First-principles data

r2SCAN gives marcasite-type RuP2 a B0 of 200 GPa.